{"compound": "InGaZnO4 quenched into the amorphous state at 270 K ps⁻¹", "system": "O atom (bonded to 1 In, 1 Ga and 1 Zn; to 2 In, 1 Ga and 1 Zn without the defect; 3.98 Å from the defect) at an O vacancy holding one H (charge -1; as H on metal; the missing O was bonded to 2 In and 1 Zn; nearest metals In at 1.9 Å, In at 2.0 Å, In at 2.6 Å, Ga at 3.2 Å and Ga at 3.3 Å)", "method": "r2SCAN", "remark": "such values missed their lab check; a learned potential made the glass; metals trap two of the electrons, and in HSE06 such forms are almost never as stable as charge +1; includes a lasting rearrangement of the glass", "C_Q(¹⁷O) [MHz]": 2.60, "asymmetry parameter η of the electric field gradient tensor": 0.75}